Calculated properties

crystal & system & method & remark & effective correlation energy U for defect charge q = +1 [eV] & effective correlation energy U for defect charge q = 0 [eV] & effective correlation energy U for defect charge q = -1 [eV] \\
\hline
a Si vacancy near the interface of SiO2 on 4H-SiC(1-100) & 5.5 Å into the 4H-SiC from interface 1, at a site bonded to 4 C & TASK & one site in one model; the defect moves or rebonds away from this site; the same calculation in HSE06 missed its lab check & 0.89 & -0.90 & 1.06 \\